formula & space group & case & functional & remark & result \\
\hline
AlScGaInO$_6$ & Cm, #8 & biaxial ε$_∥$ = -1.2%, (001) plane & PBE & - & m$_e$* 0.35 mₑ \\
ZnPbS$_2$ & P3m1, #156 & cell parameters taken from PbCdS$_2$ & PBEsol & - & mean NN distance 2.534 Å; ⟨d$_{NN}$⟩ (Zn site, 4-fold coordination) 2.459 Å \\
ReAsBr & P$\bar{6}$m2, #187 & - & r2SCAN & doubtful: it includes the strain energy of another functional's geometry & formation energy 0.40 eV per atom \\
Ir3Co5Si8 & Cm & - & MACE-MPA-0 (machine-learned potential) & - & G$_{Hill}$ 79.07 GPa; Hill-averaged Young's modulus 206.6 GPa \\